r2SCAN on r2SCAN+rVV10 geometries predicts that an unsupported MgO(110) film (NaCl structure, Fm-3m, 10 cation layers) (2 by 2 cell, each surface having taken up 1 H<sub>2</sub>O for every 50 Å²) (remark: not checked against measurements) has an energy relative to the bulk rock salt (Fm-3m) phase and free H2O at 0 K of 260.5 meV per cation.